GGA-PBEsol predicts that In5GaP5As (P3m1) (-2% biaxial strain in the (11-20) plane) has an atomic volume of 24.3 Å3/atom.
HSE gives InGdPtGe2 (I-4m2) a near-Fermi-level density of states (DOS, window half-width ≈ 0.2 eV) of 0.436 states/eV per atom, a near-EF spin polarization of -4.82 % and a maximum local spin moment of 7.161 μB.